| Crystal | Case | Theory | Remark | Result |
|---|---|---|---|---|
| interstitially incorporated Ni in amorphous MgSiO$_{3}$ | in the 0 charge state, mean over the most stable site of each cell | PBEsol on r2SCAN geometries | not checked against measurements; a learned potential made the glass; the glass settled further in some cells | E$_{sol}$ (ref. bulk Ni) 2.37 eV; solution energy with a gas-phase Ni atom as reference -3.09 eV |
| interstitially incorporated Ru in amorphous SrTiO$_{3}$ | q = +2, midgap Fermi level, mean over the most stable site in each supercell | HSE06 on r2SCAN geometries | not checked against measurements; a learned potential made the glass | solution energy with a gas-phase Ru atom as reference -4.23 eV |